Q: What does PBEsol give for Ge4Si5C3 (space group P3m1, #156)?
A: The density of electronic states g(E) within roughly 0.4 eV on either side of the Fermi level is 0.227 states/eV per atom.

Task: estimate the PBEsol result for Co replacing Ir in IrSc6Te2 (space group P31m, #157) (1 out of 6).
Answer: density of electronic states g(E) within roughly 0.4 eV on either side of the Fermi level 1.038 states/eV per atom